Calculated properties

1. amorphous Ga-Zn-O with Ga:Zn = 1:1, O atom (bonded to 1 Ga and 2 Zn; 3.57 Å from the defect) at an O vacancy holding one H (charge +1; as H on metal; the missing O was bonded to 2 Ga and 1 Zn; nearest metals Ga at 1.5 Å, Ga at 2.1 Å, Zn at 2.3 Å, Ga at 3.3 Å and Ga at 3.4 Å): r²SCAN (remark: such values missed their lab check; a learned potential made the glass) ¹⁷O quadrupolar coupling constant C_Q 5.27 MHz, quadrupole asymmetry parameter η 0.09
2. a-InGaZnO (In:Ga:Zn = 2:1:3), O atom (bonded to 1 In and 4 Zn; 3.13 Å from the defect) at an O vacancy (charge +2; the missing O was bonded to 2 In and 1 Zn; nearest metals Zn at 2.4 Å, Zn at 2.6 Å, In at 2.7 Å, In at 3.0 Å and In at 3.1 Å): LAK on r²SCAN geometries (remark: such values missed their lab check; a learned potential made the glass) ¹⁷O quadrupolar coupling constant C_Q -1.82 MHz
3. amorphous Ga-Zn-O with Ga:Zn = 2:1, O atom (bonded to 2 Ga and 2 Zn; 3.68 Å from the defect) at an O vacancy holding two H (charge 0; as two H on metals; the missing O was bonded to 2 Ga and 2 Zn; nearest metals Ga at 2.2 Å, Ga at 2.4 Å, Zn at 2.5 Å, Zn at 2.6 Å and Ga at 3.6 Å): LAK on r²SCAN geometries (remark: such values missed their lab check; a learned potential made the glass) ¹⁷O quadrupolar coupling constant C_Q -2.19 MHz
4. amorphous In-Zn-O with In:Zn = 2:1, O atom (bonded to 3 In; to 3 In and 1 Zn without the defect; 2.55 Å from the defect) at an O vacancy (charge 0; the missing O was bonded to 4 In; nearest metals In at 2.0 Å, In at 2.0 Å, In at 2.5 Å, In at 2.6 Å and In at 3.3 Å): r²SCAN (remark: such values missed their lab check; a learned potential made the glass; it may ionize in a larger cell; includes a lasting rearrangement of the glass) ¹⁷O quadrupolar coupling constant C_Q 4.54 MHz, quadrupole asymmetry parameter η 0.29
5. amorphous Ga-Zn-O with Ga:Zn = 5:1, O atom (bonded to 3 Ga; 2.73 Å from the defect) at an O vacancy with one H 2.0 Å away (charge -1; as H on metal; the missing O was bonded to 3 Ga; the metals nearest to the vacant site are Ga at 1.2 Å, Ga at 1.5 Å, Ga at 2.9 Å, Ga at 3.3 Å and Ga at 3.5 Å): HSE06 on r²SCAN geometries (remark: such values missed their lab check; a learned potential made the glass; metals trap two of the electrons; includes a lasting rearrangement of the glass) ¹⁷O quadrupolar coupling constant C_Q 6.14 MHz
6. amorphous In-Ga-O with In:Ga = 2:1, O atom (bonded to 3 In and 1 Ga at 1.93 to 2.36 Å), quenched structure 5, no defects: r²SCAN with semicore states (remark: such values missed their lab check; a learned potential made the glass) ¹⁷O quadrupolar coupling constant C_Q -3.14 MHz
7. amorphous In-Ga-O with In:Ga = 1:5, O atom (bonded to 1 In and 2 Ga at 1.82 to 2.13 Å) (the 2nd highest in coupling of 3 such), quenched structure 8, no defects: LAK on r²SCAN geometries (remark: such values missed their lab check; a learned potential made the glass) ¹⁷O quadrupolar coupling constant C_Q 4.47 MHz
8. a-InGaZnO (In:Ga:Zn = 4:1:1), O atom (bonded to 3 In and 1 Zn at 1.98 to 2.37 Å), quenched structure 5, no defects: LAK on r²SCAN geometries (remark: such values missed their lab check; a learned potential made the glass) ¹⁷O quadrupolar coupling constant C_Q 1.23 MHz
9. a-InGaZnO (In:Ga:Zn = 2:3:1), O atom (bonded to 1 In, 1 Ga and 1 Zn at 1.81 to 2.08 Å), quenched structure 7, no defects: r²SCAN with semicore states (remark: such values missed their lab check; a learned potential made the glass) ¹⁷O quadrupolar coupling constant C_Q -5.21 MHz
10. amorphous In-Ga-Zn oxide (In:Ga:Zn = 3:1:1), O atom (bonded to 1 In and 3 Zn; 3.25 Å from the defect) at an O vacancy holding one H (charge +1; as H on metal; the missing O was bonded to 2 In and 2 Zn; nearest metals Zn at 1.9 Å, Zn at 1.9 Å, In at 2.1 Å, In at 2.5 Å and Zn at 3.7 Å): LAK on r²SCAN geometries (remark: such values missed their lab check; a learned potential made the glass) ¹⁷O quadrupolar coupling constant C_Q -1.23 MHz
11. amorphous In-Ga-Zn oxide (In:Ga:Zn = 1:2:1), O atom (bonded to 3 In and 1 Ga; to 2 In and 1 Ga without the defect; 3.59 Å from the defect) at an O vacancy (charge 0; the missing O was bonded to 2 In, 1 Ga and 1 Zn; nearest metals Zn at 1.7 Å, In at 2.1 Å, In at 2.1 Å, Ga at 2.5 Å and In at 3.3 Å): LAK on r²SCAN geometries (remark: such values missed their lab check; a learned potential made the glass) ¹⁷O quadrupolar coupling constant C_Q -2.67 MHz
12. a-InGaZnO (In:Ga:Zn = 5:1:3), O atom (bonded to 3 In and 1 Zn; to 3 In without the defect; 2.98 Å from the defect) at an O vacancy holding one H (charge -1; as H on metal; the missing O was bonded to 2 In and 2 Zn; nearest metals In at 1.6 Å, In at 2.0 Å, Zn at 2.1 Å, Zn at 3.2 Å and Zn at 3.5 Å): HSE06 on r²SCAN geometries (remark: such values missed their lab check; a learned potential made the glass; metals trap two of the electrons, and in HSE06 such forms are almost never as stable as charge +1) ¹⁷O quadrupolar coupling constant C_Q 3.56 MHz
13. a-InGaZnO (In:Ga:Zn = 2:1:2), O atom (bonded to 1 In, 1 Ga and 1 Zn at 1.86 to 2.14 Å), quenched structure 5, no defects: LAK on r²SCAN geometries (remark: such values missed their lab check; a learned potential made the glass) ¹⁷O quadrupolar coupling constant C_Q 4.91 MHz
14. amorphous In-Ga-O with In:Ga = 1:2, O atom (bonded to 1 In and 2 Ga; 1.80 Å from the defect) at interstitial H (charge +1; as a hydroxyl; nearest metals Ga at 2.4 Å, Ga at 2.5 Å, In at 2.5 Å, Ga at 2.6 Å and In at 2.8 Å): HSE06 on r²SCAN geometries (remark: such values missed their lab check; a learned potential made the glass; the sign means little, as η is near 1) ¹⁷O quadrupolar coupling constant C_Q 3.97 MHz
15. amorphous In-Ga-O with In:Ga = 1:1, O atom (neighbours Ga at 1.89 Å (which has 4 O), In at 2.09 Å (5 O), In at 2.22 Å (5 O), In at 2.30 Å (5 O); 2.52 Å from the defect) at an O vacancy holding one H (charge -1; as H on metal; the missing O was bonded to 1 In and 2 Ga; nearest metals Ga at 1.6 Å, Ga at 1.6 Å, In at 2.3 Å, In at 3.4 Å and Ga at 3.6 Å): LAK on r²SCAN geometries (remark: such values missed their lab check; a learned potential made the glass; metals trap two of the electrons, and in HSE06 such forms are almost never as stable as charge +1) ¹⁷O quadrupolar coupling constant C_Q 3.28 MHz, quadrupole asymmetry parameter η 0.57
16. amorphous In-Ga-O with In:Ga = 3:1, O atom (bonded to 3 In and 1 Ga at 1.81 to 2.62 Å), quenched structure 5, no defects: LAK on r²SCAN geometries (remark: such values missed their lab check; a learned potential made the glass; the sign means little, as η is near 1) ¹⁷O quadrupolar coupling constant C_Q -2.52 MHz
17. a-InGaZnO (In:Ga:Zn = 1:4:1), O atom (bonded to 3 Ga; 3.65 Å from the defect) (the lower in coupling of 2 such) at an O vacancy holding two H (charge +2; as one H on metal and a hydroxyl; the missing O was bonded to 2 Ga and 1 Zn; nearest metals Ga at 1.9 Å, Ga at 2.2 Å, Zn at 2.6 Å, Ga at 3.0 Å and Ga at 3.6 Å): r²SCAN (remark: such values missed their lab check; a learned potential made the glass) ¹⁷O quadrupolar coupling constant C_Q 5.88 MHz, quadrupole asymmetry parameter η 0.30
18. amorphous In-Zn oxide (In:Zn = 1:2), O atom (bonded to 4 In; 2.73 Å from the defect) at an O vacancy holding one H (charge -1; as H on metal; the missing O was bonded to 2 In and 2 Zn; nearest metals Zn at 1.9 Å, In at 2.1 Å, Zn at 2.4 Å, In at 2.5 Å and Zn at 2.9 Å): r²SCAN (remark: such values missed their lab check; a learned potential made the glass; it may ionize in a larger cell; metals trap two of the electrons, and in HSE06 such forms are almost never as stable as charge +1; includes a lasting rearrangement of the glass) ¹⁷O quadrupolar coupling constant C_Q 1.00 MHz, quadrupole asymmetry parameter η 0.84
19. amorphous In-Ga-Zn oxide (In:Ga:Zn = 3:2:1), O atom (bonded to 3 In and 1 Ga; 2.76 Å from the defect) at an O vacancy holding two H (charge 0; as two H on metals; the missing O was bonded to 1 In, 1 Ga and 1 Zn; nearest metals Ga at 1.8 Å, Zn at 1.9 Å, In at 2.2 Å, Ga at 3.2 Å and Ga at 3.5 Å): LAK on r²SCAN geometries (remark: such values missed their lab check; a learned potential made the glass) ¹⁷O quadrupolar coupling constant C_Q 1.93 MHz
20. a-InGaZnO (In:Ga:Zn = 5:1:6), O atom (bonded to 1 In and 2 Ga; 3.16 Å from the defect) at an O vacancy (charge +2; the missing O was bonded to 2 In and 2 Zn; nearest metals Zn at 2.2 Å, In at 2.2 Å, Zn at 2.6 Å, In at 2.6 Å and Ga at 3.3 Å): HSE06 on r²SCAN geometries (remark: such values missed their lab check; a learned potential made the glass) ¹⁷O quadrupolar coupling constant C_Q 6.17 MHz
21. amorphous form of Ga2O3, O atom (bonded to 3 Ga at 1.83 to 1.96 Å), quenched structure 7, no defects: LAK on r²SCAN geometries (remark: such values missed their lab check; a learned potential made the glass) ¹⁷O quadrupolar coupling constant C_Q 5.84 MHz
22. amorphous Ga-Zn-O with Ga:Zn = 1:5, O atom (bonded to 4 Zn; 2.10 Å from the defect) at interstitial H (charge -1; as a hydroxyl; nearest metals Zn at 2.4 Å, Zn at 2.5 Å, Zn at 2.6 Å, Zn at 2.6 Å and Zn at 2.8 Å): r²SCAN (remark: such values missed their lab check; a learned potential made the glass; it may ionize in a larger cell; metals trap two of the electrons, and in HSE06 such forms are almost never as stable as charge +1; includes a lasting rearrangement of the glass) ¹⁷O quadrupolar coupling constant C_Q -1.20 MHz, quadrupole asymmetry parameter η 0.85
23. amorphous In-Ga-Zn oxide (In:Ga:Zn = 2:1:1), O atom (bonded to 1 In and 2 Ga at 1.82 to 2.11 Å), defect-free, quenched sample 8: LAK on r²SCAN geometries (remark: such values missed their lab check; a learned potential made the glass) ¹⁷O quadrupolar coupling constant C_Q 5.75 MHz
24. a-InGaZnO (In:Ga:Zn = 1:3:6), O atom (neighbours Ga at 1.80 Å (which has 4 O), Zn at 1.90 Å (4 O), Zn at 1.97 Å (5 O); 3.32 Å from the defect) at an O vacancy holding one H (charge +1; as H on metal; the missing O was bonded to 1 Ga and 3 Zn; nearest metals Zn at 1.6 Å, Ga at 2.3 Å, Zn at 2.5 Å, Ga at 3.0 Å and Zn at 3.2 Å): r²SCAN (remark: such values missed their lab check; a learned potential made the glass) ¹⁷O quadrupolar coupling constant C_Q 5.55 MHz, quadrupole asymmetry parameter η 0.14
25. a-InGaZnO (In:Ga:Zn = 1:3:2), O atom (bonded to 2 In and 1 Zn at 2.00 to 2.04 Å), quenched structure 6, no defects: r²SCAN with semicore states (remark: such values missed their lab check; a learned potential made the glass) ¹⁷O quadrupolar coupling constant C_Q 5.69 MHz
26. amorphous InGaZnO4 (cooled at 3 K/ps), O atom (bonded to 1 In and 2 Ga; 3.09 Å from the defect) at an O vacancy (charge 0; the missing O was bonded to 1 In, 1 Ga and 1 Zn; nearest metals Ga at 1.6 Å, Zn at 1.6 Å, In at 1.9 Å, Ga at 3.5 Å and Ga at 3.6 Å): LAK on r²SCAN geometries (remark: such values missed their lab check; a learned potential made the glass) ¹⁷O quadrupolar coupling constant C_Q 5.47 MHz
27. amorphous In-Zn-O with In:Zn = 5:1, O atom (bonded to 3 In and 1 Zn; 3.00 Å from the defect) (the lower in coupling of 2 such) at an O vacancy (charge +2; the missing O was bonded to 1 In and 2 Zn; nearest metals In at 2.2 Å, Zn at 2.3 Å, Zn at 2.5 Å, In at 3.2 Å and In at 3.7 Å): HSE06 on r²SCAN geometries (remark: such values missed their lab check; a learned potential made the glass) ¹⁷O quadrupolar coupling constant C_Q 1.90 MHz
28. amorphous form of In2O3, O atom (of a hydroxyl; neighbours In at 2.16 Å (which has 6 O), In at 2.28 Å (5 O), In at 2.40 Å (6 O); H at 1.028 Å; 1.03 Å from the defect) at interstitial H (charge -1; as a hydroxyl; nearest metals In at 2.3 Å, In at 2.7 Å, In at 2.7 Å, In at 2.8 Å and In at 3.1 Å): HSE06 on r²SCAN geometries (remark: such values missed their lab check; a learned potential made the glass; it may ionize in a larger cell; metals trap two of the electrons, and in HSE06 such forms are almost never as stable as charge +1; includes a lasting rearrangement of the glass; the sign means little, as η is near 1) ¹⁷O quadrupolar coupling constant C_Q 2.75 MHz, quadrupole asymmetry parameter η 0.80
29. a-InGaZnO (In:Ga:Zn = 10:1:1), O atom (bonded to 4 In at 2.06 to 2.25 Å), quenched structure 5, no defects: LAK on r²SCAN geometries (remark: such values missed their lab check; a learned potential made the glass; the sign means little, as η is near 1) ¹⁷O quadrupolar coupling constant C_Q 1.33 MHz
30. amorphous In-Zn-O with In:Zn = 1:5, O atom (of a hydroxyl; neighbours Zn at 2.04 Å (which has 4 O), Zn at 2.13 Å (4 O), Zn at 2.17 Å (5 O); H at 0.975 Å; 0.97 Å from the defect) at interstitial H (charge +1; as a hydroxyl; nearest metals Zn at 2.4 Å, Zn at 2.4 Å, Zn at 2.5 Å, Zn at 2.8 Å and Zn at 2.8 Å): HSE06 on r²SCAN geometries (remark: such values missed their lab check; a learned potential made the glass) ¹⁷O quadrupolar coupling constant C_Q -5.71 MHz, quadrupole asymmetry parameter η 0.37
31. amorphous In-Zn-O with In:Zn = 1:3, O atom (bonded to 2 In and 1 Zn; 3.09 Å from the defect) at an O vacancy with one H 3.7 Å away (charge -1; as H on metal; the missing O was bonded to 4 Zn; the metals nearest to the vacant site are Zn at 1.3 Å, Zn at 1.7 Å, Zn at 1.7 Å, Zn at 2.8 Å and In at 3.3 Å): r²SCAN (remark: such values missed their lab check; a learned potential made the glass; it may ionize in a larger cell; metals trap two of the electrons, and in HSE06 such forms are almost never as stable as charge +1; includes a lasting rearrangement of the glass) ¹⁷O quadrupolar coupling constant C_Q 3.94 MHz, quadrupole asymmetry parameter η 0.41
32. amorphous In-Zn-O with In:Zn = 1:1, O atom (bonded to 2 In and 2 Zn; 3.05 Å from the defect) at interstitial H (charge +1; as a hydroxyl; nearest metals In at 2.6 Å, In at 2.7 Å, In at 2.7 Å, In at 2.8 Å and In at 2.9 Å): r²SCAN (remark: such values missed their lab check; a learned potential made the glass) ¹⁷O quadrupolar coupling constant C_Q 1.36 MHz, quadrupole asymmetry parameter η 0.66